Calculated properties

When Nb4TaTi3Si4 (space group C2/m) is calculated with r2SCAN+SOC (remark: doubtful: the cell and its end members may not have kept one structure), the energy of mixing ΔE_mix (reference states: NbTiSi and NbTaSi, both in space group I4/mmm) is -5.900 meV per atom.